Calculated properties

Crystal & Space group & Case & Method & Remark & Substitutional energy [eV] \\
\hline
PtIn2 & Fm-3m & Mg substituting for In, 1 in 16 & PET-MAD-S 1.6 (machine-learned potential) & - & -0.3 \\
Ba₃Ga₂Al₃ & P6₃/mmc & indium substituting for gallium, 1-in-8 replacement & DFT-PBEsol & - & 0.1 \\
MgVO3 & Cmcm & W substituting for V, 1 in 8 & DFT-r2SCAN & - & 3.5 \\
zinc oxide (ZnO) & P3m1 & aluminum substituting for zinc (site 4 of 5), 1-in-15 replacement & PET-OMat-S (machine-learned potential) & - & -2.7 \\
Ca2CuO3 & Immm & Na substituting for Ca, 1 in 10 & r2SCAN+SOC & doubtful: it includes the strain energy of another functional's geometry & 3.0 \\
NiNb₂S₄Se₂ & - & tellurium substituting for sulfur (next to 3 Nb) in a sheet, 1-in-12 replacement & DFT-PBEsol & - & 0.9 \\
Al4Zr2C5 & R-3m & La substituting for Zr, 1 in 8 & AM05 & doubtful: it includes the strain energy of another functional's geometry & 3.7 \\
silver indium selenide (AgInSe₂) & R3̄m & arsenic substituting for indium, 1-in-7 replacement & DFT-r2SCAN & - & 1.3 \\
Sr₂Cr₃As₂O₂ & C2 & tellurium substituting for arsenic, 1-in-8 replacement & DFT-r2SCAN & doubtful: it includes the strain energy of another functional's geometry & 0.3 \\
CaRuFeP2 & I-4m2 & As substituting for P, 1 in 10 & DFT-PBEsol & - & 0.9 \\
ScSCl & Pmmn & zirconium substituting for scandium, 1-in-8 replacement & rev-vdW-DF2 & - & 1.3 \\
ordered In₀.₇₅Ga₀.₂₅P & P4̄m2 & boron substituting for gallium, 1-in-4 replacement & r2SCAN+SOC & - & 2.0 \\